DFT results

According to LAK on r2SCAN geometries, a Zn atom (bonded to 4 O; 2.36 Å from the defect) at an O vacancy holding two H (charge 0; as two H on metals; the missing O was bonded to 4 Zn; nearest metals Zn at 2.0 Å, Zn at 2.1 Å, Zn at 2.4 Å, Zn at 2.8 Å and Zn at 2.9 Å) in amorphous oxide of Ga and Zn in the atomic ratio 1:5 (remark: such values missed their lab check; a learned potential made the glass; includes a lasting rearrangement of the glass) has an electric quadrupole interaction constant C_Q(⁶⁷Zn) of 38.5 MHz.
At the HSE06 on r2SCAN geometries level, a Zn atom (bonded to 4 O; 3.92 Å from the defect) at an O vacancy (charge 0; the missing O was bonded to 2 In and 1 Zn; nearest metals Zn at 1.6 Å, In at 1.7 Å, In at 1.8 Å, In at 3.3 Å and Zn at 3.6 Å) in amorphous oxide of In and Zn in the atomic ratio 1:2 (remark: such values missed their lab check; a learned potential made the glass) shows an electric quadrupole interaction constant C_Q(⁶⁷Zn) of 16.6 MHz.
According to LAK on r2SCAN geometries, a Zn atom (bonded to 5 O at 1.93 to 2.36 Å) in amorphous oxide of In and Zn in the atomic ratio 5:1 (no defects, quench #3) (remark: such values missed their lab check; a learned potential made the glass) has an electric quadrupole interaction constant C_Q(⁶⁷Zn) of 17.4 MHz.
According to HSE06 on r2SCAN geometries, a Zn atom (bonded to 3 O; to 4 O without the defect; 1.67 Å from the defect) at an O vacancy (charge 0; the missing O was bonded to 2 In and 2 Zn; nearest metals Zn at 1.7 Å, In at 1.9 Å, In at 2.3 Å, Zn at 2.3 Å and Zn at 2.9 Å) in amorphous oxide of In and Zn in the atomic ratio 1:5 (remark: such values missed their lab check; a learned potential made the glass; it may ionize in a larger cell) has an electric quadrupole interaction constant C_Q(⁶⁷Zn) of -15.8 MHz.
At the r2SCAN meta-GGA level, a Zn atom (bonded to 3 O and 1 H; to 4 O without the defect; 1.84 Å from the defect) at an O vacancy holding one H (charge -1; as H on metal; the missing O was bonded to 2 In and 2 Zn; nearest metals Zn at 1.7 Å, In at 1.8 Å, Zn at 2.0 Å, In at 2.4 Å and In at 3.5 Å) in amorphous mixed oxide of indium, gallium and zinc in the atomic proportions 2:1:3 (remark: such values missed their lab check; a learned potential made the glass; it may ionize in a larger cell; metals trap two of the electrons, and in HSE06 such forms are almost never as stable as charge +1) shows an electric quadrupole interaction constant C_Q(⁶⁷Zn) of 34.3 MHz and an EFG asymmetry parameter η of 0.76.
At the r2SCAN with semicore states level, a Zn atom (bonded to 4 O at 1.96 to 2.00 Å) in amorphous mixed oxide of indium, gallium and zinc in the atomic proportions 5:1:3 (no defects, quench #6) (remark: such values missed their lab check; a learned potential made the glass) shows an electric quadrupole interaction constant C_Q(⁶⁷Zn) of 32.8 MHz.
According to HSE06 on r2SCAN geometries, a Zn atom (with a share of the trapped electrons; neighbours O at 1.91, 2.00 and 2.35 Å; nearest metal Zn at 2.31 Å; 2.58 Å from the defect) at interstitial H (charge -1; as a hydroxyl; nearest metals Ga at 2.5 Å, Zn at 2.5 Å, Zn at 2.5 Å, Zn at 2.6 Å and Ga at 2.7 Å) in amorphous oxide of Ga and Zn in the atomic ratio 2:1 (remark: such values missed their lab check; a learned potential made the glass; metals trap two of the electrons; includes a lasting rearrangement of the glass) has an electric quadrupole interaction constant C_Q(⁶⁷Zn) of 32.9 MHz and an EFG asymmetry parameter η of 0.77.
At the r2SCAN with semicore states level, a Zn atom (bonded to 4 O at 1.93 to 2.14 Å) in amorphous Ga-Zn oxide (Ga:Zn = 1:2) (defect-free, quenched sample 3) (remark: such values missed their lab check; a learned potential made the glass) shows an electric quadrupole interaction constant C_Q(⁶⁷Zn) of 18.6 MHz.
According to r2SCAN with semicore states, a Zn atom (bonded to 5 O at 1.92 to 2.33 Å) in amorphous mixed oxide of indium, gallium and zinc in the atomic proportions 1:1:2 (no defects, quench #8) (remark: such values missed their lab check; a learned potential made the glass) has an electric quadrupole interaction constant C_Q(⁶⁷Zn) of 23.5 MHz.
According to HSE06 on r2SCAN geometries, a Zn atom (bonded to 4 O; 3.59 Å from the defect) at an O vacancy (charge +2; the missing O was bonded to 1 In, 1 Ga and 1 Zn; nearest metals Ga at 2.2 Å, In at 2.5 Å, Zn at 2.6 Å, In at 3.1 Å and Ga at 3.5 Å) in amorphous mixed oxide of indium, gallium and zinc in the atomic proportions 3:2:1 (remark: such values missed their lab check; a learned potential made the glass) has an electric quadrupole interaction constant C_Q(⁶⁷Zn) of 16.2 MHz.
According to LAK on r2SCAN geometries, a Zn atom (bonded to 4 O; to 5 O without the defect; 2.64 Å from the defect) at interstitial H (charge -1; as H on metal; nearest metals In at 1.8 Å, In at 1.9 Å, Zn at 2.6 Å, In at 3.2 Å and Zn at 3.5 Å) in amorphous In-Zn oxide (In:Zn = 2:1) (remark: such values missed their lab check; a learned potential made the glass; usually not the lowest form at this charge) has an electric quadrupole interaction constant C_Q(⁶⁷Zn) of 22.4 MHz.
At the HSE06 on r2SCAN geometries level, a Zn atom (bonded to 4 O; 2.40 Å from the defect) at interstitial H (charge +1; as a hydroxyl; nearest metals Zn at 2.3 Å, Zn at 2.4 Å, Zn at 2.5 Å, Ga at 2.6 Å and In at 2.9 Å) in amorphous InGaZnO4 generated with a cooling rate of 3 K/ps (remark: such values missed their lab check; a learned potential made the glass; includes a lasting rearrangement of the glass) shows an electric quadrupole interaction constant C_Q(⁶⁷Zn) of 17.2 MHz.
At the r2SCAN with semicore states level, a Zn atom (bonded to 4 O at 1.90 to 2.06 Å) (the 2nd highest in coupling of 3 such) in amorphous oxide of In and Zn in the atomic ratio 1:1 (no defects, quench #6) (remark: such values missed their lab check; a learned potential made the glass) shows an electric quadrupole interaction constant C_Q(⁶⁷Zn) of 27.0 MHz.
At the LAK on r2SCAN geometries level, a Zn atom (bonded to 3 O; to 4 O without the defect; 1.70 Å from the defect) at an O vacancy with one H 2.3 Å away (charge -1; as H on metal; the missing O was bonded to 1 Ga and 3 Zn; the metals nearest to the vacant site are Ga at 1.5 Å, Zn at 1.7 Å, Zn at 1.7 Å, Zn at 2.6 Å and In at 3.4 Å) in amorphous mixed oxide of indium, gallium and zinc in the atomic proportions 1:3:6 (remark: such values missed their lab check; a learned potential made the glass; metals trap two of the electrons, and in HSE06 such forms are almost never as stable as charge +1) shows an electric quadrupole interaction constant C_Q(⁶⁷Zn) of 13.3 MHz.
At the HSE06 on r2SCAN geometries level, a Zn atom (bonded to 4 O; 3.32 Å from the defect) at an O vacancy (charge 0; the missing O was bonded to 1 In, 1 Ga and 2 Zn; nearest metals Ga at 1.4 Å, Zn at 1.6 Å, Zn at 1.7 Å, In at 2.7 Å and Zn at 3.3 Å) in amorphous In-Ga-Zn oxide (In:Ga:Zn = 5:1:6) (remark: such values missed their lab check; a learned potential made the glass; the sign means little, as η is near 1) shows an electric quadrupole interaction constant C_Q(⁶⁷Zn) of 17.4 MHz.
At the r2SCAN meta-GGA level, a Zn atom (bonded to 4 O; 3.37 Å from the defect) at an O vacancy holding one H (charge -1; as H on metal; the missing O was bonded to 3 In and 1 Zn; nearest metals Zn at 1.8 Å, In at 1.9 Å, Zn at 2.0 Å, In at 2.8 Å and In at 3.7 Å) in amorphous oxide of In and Zn in the atomic ratio 1:3 (remark: such values missed their lab check; a learned potential made the glass; it may ionize in a larger cell; metals trap two of the electrons, and in HSE06 such forms are almost never as stable as charge +1; includes a lasting rearrangement of the glass) shows an electric quadrupole interaction constant C_Q(⁶⁷Zn) of -32.7 MHz and an EFG asymmetry parameter η of 0.21.